Simulation summary

Crystal; Symmetry; Theory; Reflectance at 450 nm [%]; Reflectance at 550 nm [%]; Reflectance at 633 nm [%]; Reflectance at 650 nm [%]
Nb4BTe5; No. 12; DFT (r2SCAN); 41; 41; 42; 42
BiP; C2/m; r²SCAN+rVV10; 51; 55; 58; 59
LaMg2Ga2; No. 123; DFT (r2SCAN); 53; 53; 63; 65
Ba5AuBi2O; P4/mmm; r²SCAN+rVV10; 30; 31; 31; 31